Calculated properties

Crystal & Symmetry & Case & Method & Remark & Result \\
\hline
Tl2YBiS4 & P-1 & - & TASK & - & near-Fermi-level density of states (DOS, window half-width ≈ 0.4 eV) 0.265 states/eV per atom \\
Pd3Fe7 & C2/m & no spin & HSE06 hybrid DFT & - & near-Fermi-level density of states (DOS, window half-width ≈ 0.4 eV) 0.746 states/eV per atom \\
CrRh2 & Pnma & - & vdW-DF & - & near-Fermi-level density of states (DOS, window half-width ≈ 0.4 eV) 0.938 states/eV per atom \\
Cu3CdSn2O6 & P4mm & - & r²SCAN+rVV10 & doubtful: a missing or small moment may come from starting with too little spin, or none & near-Fermi-level density of states (DOS, window half-width ≈ 0.4 eV) 0.249 states/eV per atom \\
Sn2Si4C3Ge3 & Pmm2 & biaxially strained by +1% in the (010) plane & BEEF-vdW & - & near-Fermi-level density of states (DOS, window half-width ≈ 0.4 eV) 0.036 states/eV per atom \\
Pd2AuIn & P42/mmc & - & SCAN & - & near-Fermi-level density of states (DOS, window half-width ≈ 0.4 eV) 0.337 states/eV per atom \\
LiCu2F4 & Fd-3m & - & WC & - & near-Fermi-level density of states (DOS, window half-width ≈ 0.4 eV) 0.821 states/eV per atom; spin polarisation of the electronic states near the Fermi level -87.91 %; maximum atom-resolved spin moment 0.426 μ_B \\
ZrWO4 & I41/amd & - & r2SCAN meta-GGA & - & near-Fermi-level density of states (DOS, window half-width ≈ 0.4 eV) 0.637 states/eV per atom \\
Ba5Hf4Se13 & I4/mmm & using the Ba5Hf4S13 cell parameters & GGA-PBEsol & - & near-Fermi-level density of states (DOS, window half-width ≈ 0.4 eV) 0.127 states/eV per atom \\
Sr3Ag2Zn2As4 & P-3m1 & on the lattice of Sr3Ag2Zn2P4 & GGA-PBEsol & - & near-Fermi-level density of states (DOS, window half-width ≈ 0.4 eV) 0.134 states/eV per atom \\
La4Pd3Rh & P-1 & biaxially strained by -1% in the (001) plane & HSE06 hybrid DFT & - & near-Fermi-level density of states (DOS, window half-width ≈ 0.4 eV) 0.571 states/eV per atom; E_strain 1.483 meV atom⁻¹; mean in-plane normal stress in the tension-positive convention -0.951 GPa \\
Ti3NbAl8 & Cm & -1% [010] uniaxial strain & GGA-PBEsol & - & near-Fermi-level density of states (DOS, window half-width ≈ 0.4 eV) 0.450 states/eV per atom; E_strain 0.886 meV atom⁻¹; uniaxial tensile stress (negative in compression) -1.668 GPa \\
CrRh2Sn & I4/mmm & - & DFT-LDA & - & near-Fermi-level density of states (DOS, window half-width ≈ 0.4 eV) 0.601 states/eV per atom; maximum atom-resolved spin moment 2.359 μ_B \\
TaAs & Cmcm & - & GGA-PBEsol & - & near-Fermi-level density of states (DOS, window half-width ≈ 0.4 eV) 0.460 states/eV per atom; Hill-averaged shear modulus GH 98.31 GPa; VRH Young's modulus 251.0 GPa; Voigt-Reuss-Hill Poisson ratio ν_VRH 0.277; polycrystalline longitudinal elastic wave velocity vl 4.996 km/s; isotropic aggregate VS 2.776 km/s \\
Ba6Zn2HgIn3 & Immm & shear strain of +2.25% between the [010] and [100] directions & HSE06 hybrid DFT & - & near-Fermi-level density of states (DOS, window half-width ≈ 0.4 eV) 0.678 states/eV per atom; E_strain 1.086 meV atom⁻¹; stress in shear 0.421 GPa \\
Cu3AsS3Se & Ama2 & - & r2SCAN meta-GGA & - & near-Fermi-level density of states (DOS, window half-width ≈ 0.4 eV) 0.220 states/eV per atom; energy relative to the Cm ordering 3.297 meV atom⁻¹ \\